Computed values

compound  space group  case  functional  remark  surface energy [J/m2]  expt.
Sn4GeSeTe4  R3m  (11-20) surface plane, 8.7-Å-thick slab  WC  doubtful: it includes the strain energy of another functional's geometry  0.37  -
Al5NiCo  Cm  (010) surface plane, 4.2-Å-thick slab  MACE-MPA-0 (machine-learned potential)  -  1.33  -
PdCo  P-6m2  (11-20) surface plane, 7.9-Å-thick slab  MACE-MPA-0 (machine-learned potential)  -  1.59  -
Mn2Fe2Co  C2/m  (100) surface, 17.2 Å film  PBEsol  -  3.26  -
Si2CGe  Pmn21  (100) surface plane, 10.0-Å-thick slab  PBE  -  0.45  -
TaHfSi2  R-3m  (11-20) surface plane, 5.5-Å-thick slab  PET-OMat-S (machine-learned potential)  -  1.80  -
FeB-type HfSi  Pnma  (100) surface plane, 10.3-Å-thick slab  PBEsol  -  2.71  -
TiGeO4  Pmn21  (100) surface plane, 7.3-Å-thick slab  rigid-ion Morse (force field)  -  2.39  -
ZrHfSe4  I-4m2  (100) surface plane, 10.5-Å-thick slab  PBEsol  -  0.31  -
Ga2NAs  P3m1  (11-20) surface plane, 7.1-Å-thick slab  r2SCAN  -  0.11  -
B2 OsHf  -  (110) surface plane, 6.8-Å-thick slab  MACE-MPA-0 (machine-learned potential)  -  2.35  -
CoFe  C2/m  (100) surface, 8.5 Å film  MACE-MPA-0 (machine-learned potential)  -  2.61  -
TiSi2-type TiGe2  -  (100) surface plane, 6.3-Å-thick slab  PBE  doubtful: it includes the strain energy of another functional's geometry  1.52  -
AgAl  R-3m  (11-20) surface, 5.8 Å film  PBEsol  -  1.02  -
B20 CoSi  P213  (001) surface, 6.6 Å film  PET-OMat-S (machine-learned potential)  -  1.91  -
MgCaH4  P21/m  (100) surface plane, 11.5-Å-thick slab  r²SCAN+D4  doubtful: it includes the strain energy of another functional's geometry  0.85  -
half-Heusler CoTiSb  -  (110) surface plane, 8.3-Å-thick slab  PBEsol  doubtful: it includes the strain energy of another functional's geometry  2.13  -
cubic InP  F-43m  (110) surface plane, 6.2-Å-thick slab  PBE+D3  doubtful: it includes the strain energy of another functional's geometry  0.84  surface energy 0.86 J/m² (single crystal, (110) face, indentation bend fracture)
AlGa2AsSb2  P3m1  (11-20) surface plane, 6.4-Å-thick slab  SevenNet-l3i5 (machine-learned potential)  -  0.45  -
WC-type NbN  P-6m2  (11-20) surface, 7.3 Å film  PBEsol  -  3.21  -
L21 SnFe2Ti  -  (110) surface plane, 8.4-Å-thick slab  r2SCAN  doubtful  2.37  -
CoF3  R-3c  (10-10) surface plane, 7.4-Å-thick slab  PBE  not the ground state  0.27  -
TiVCN  P4/mmm  (110) surface, 6.2 Å film  PET-MAD-S 1.6 (machine-learned potential)  -  1.41  -
L10 ZnNi  -  (110) surface plane, 9.4-Å-thick slab  PBE  doubtful: it includes the strain energy of another functional's geometry  1.56  -